| Formula | System | Theory | Remark | HOMO level of the slab relative to vacuum [eV] | Conduction band minimum of the slab relative to vacuum [eV] |
|---|---|---|---|---|---|
| wurtzite-type CoO(0001) surface with a bridging OH coverage of 5.7 nm⁻² (model of the native oxide of Co) | full inhibitor layer of ethanol (bound by EtOH + OH* → C2H5O* + H2O), 1.40 nm² slab cell, inhibitor loading 5.7 molecules/nm² | r²SCAN+rVV10 | - | -3.50 | -2.53 |
| amorphous HfO2 with 6.7 OH per nm² | inhibitor layer of FC6H4NH2 (bound by FC6H4NH2 + OH* → C6H5NF* + H2O), 1.19 nm² cell, 0.8 molecules per nm² | r²SCAN+rVV10 | one patch of a glass that a learned potential made | -4.92 | -1.67 |